DFT results

[GGA-PBEsol] TaCo4Al in P-3m1, no. 164, NM calculation: average DOS within approximately ±0.4 eV of the Fermi level = 1.276 states/eV per atom, E − E(FM start) = 11.93 meV per Co atom
[PBE+D3(BJ)] TaW3S8 in Pmm2, no. 25, 8 GPa: average DOS within approximately ±0.4 eV of the Fermi level = 0.217 states/eV per atom
[revTPSS] AuGa in P3m1, no. 156: average DOS within approximately ±0.4 eV of the Fermi level = 0.318 states/eV per atom
[rev-vdW-DF2] W3NbS4Te4 in Pm, no. 6: average DOS within approximately ±0.4 eV of the Fermi level = 0.357 states/eV per atom
[vdW-DF] Ag5In3Sb4 in Pmm2, +3.6% shear strain between [001] and [010] (remark: doubtful): average DOS within approximately ±0.4 eV of the Fermi level = 0.370 states/eV per atom
[GGA-PBE] CaCo4O8 in R-3m, no. 166, +2% [0001] uniaxial strain, lateral dimensions fixed (remark: doubtful): average DOS within approximately ±0.4 eV of the Fermi level = 0.560 states/eV per atom
[GGA-PBEsol] Pt2Ni5 in R-3m, no spin (remark: doubtful): average DOS within approximately ±0.4 eV of the Fermi level = 1.976 states/eV per atom
[r2SCAN meta-GGA] B2 MnAu in Pm-3m, -3% biaxial strain in the (111) plane: average DOS within approximately ±0.4 eV of the Fermi level = 0.433 states/eV per atom, largest local magnetic moment (spin contribution) = 4.131 μB [expt.: unstrained MnAu (body-centred tetragonal, c/a < 1, P4/mmm): ordered moment = 4.2 μB (for Mn)]
[revPBE+D3(BJ)] Ba3Sn2Te7 in I4/mmm, no. 139 (remark: doubtful): average DOS within approximately ±0.4 eV of the Fermi level = 0.341 states/eV per atom
[GGA-PBEsol] TiMo2C3 in P-6m2, +1.5% biaxial strain in the (0001) plane: average DOS within approximately ±0.4 eV of the Fermi level = 0.461 states/eV per atom
[r2SCAN meta-GGA] PbSi2Ge3 in Cm, +2.25% biaxial strain in the (100) plane: average DOS within approximately ±0.4 eV of the Fermi level = 0.087 states/eV per atom, elastic strain energy = 8.660 meV per atom, mean in-plane stress (negative in compression) = 2.465 GPa
[vdW-DF-cx] Hf5SnN6 in C2/m, no. 12, (010)-plane biaxial strain: -1.2%: average DOS within approximately ±0.4 eV of the Fermi level = 0.284 states/eV per atom